Computed values

crystal  space group  theory  result
L10 CdPd  -  r2SCAN meta-GGA  g(EF) 0.23 per eV per atom
UCdNa2Cl8  P2/m, #10  r2SCAN+U shifted to the HSE06 gap  n(589 nm) at 35° from the a axis 1.70; refractive index n along [010] at λ = 589 nm 1.75; principal index of refraction at λ = 589 nm with vibration direction 39° from c 1.77
SnUTe4  Cmc2_1, #36  r2SCAN+rVV10  hull distance 25 meV per atom; cohesive energy of the solid 3.86 eV per atom; crystallographic density Dx 7.35 g/cm^3; ΔEf with SOC -0.609 eV per atom
RbRuS2O8  C2/m, #12  HSE06 hybrid DFT  calculated minimum direct band gap 2.41 eV
PtZr2Ge  P2_1/m, #11  r2SCAN meta-GGA  Fermi-level density of states g(EF) in the presence of SOC 0.66 per eV per atom
NiGe3P4  I-42m, #121  r2SCAN meta-GGA  opaque-surface solar absorptance α_sol 53 %; luminous transmittance of a 10 nm thick film 21 %; spectral width of the indefinite-permittivity range 0.00 eV; interband ε2 averaged over 800–2500 nm 8.5
C8H2Cl2O4Zn  P2_1/c, #14  r2SCAN+rVV10 shifted to the HSE06 gap  RI (long-wavelength limit) 1.82; optical dielectric constant 3.31; refractive index n (λ = 589 nm) 1.87; long-wavelength refractive-index anisotropy 0.376; optical birefringence at 589 nm 0.439; Abbe value 20
RuCr3N  Pm-3m, #221  r2SCAN meta-GGA  wavelength at the reflectance minimum 410 nm; reflectance at the dip 50 %
CdThTeO6  P-31c  r2SCAN meta-GGA  Cd-site Vzz 6.30 ×10²¹ V/m²; EFG asymmetry (Cd) 0.00; Th-site Vzz -3.26 ×10²¹ V/m²; EFG asymmetry (Th) 0.00; modulus of the thorium nuclear quadrupole coupling e²Qq/h 245 MHz; highest Th NQR frequency 73.4 MHz
NiCu2F5  Cmcm, #63  r2SCAN+U  average Cu Bader charge 1.13 e; average Ni Bader charge 1.49 e; average F Bader charge -0.75 e
Sn4Pt3NiLa2  P-4m2, #115  r2SCAN meta-GGA  CIE L* 76; a* coordinate in CIELAB color space -2; CIELAB b* 12; C*ab 12
La2Ga3Si  Fmmm  r2SCAN meta-GGA  Si-site Vzz -1.62 ×10²¹ V/m²; EFG asymmetry (Si) 0.04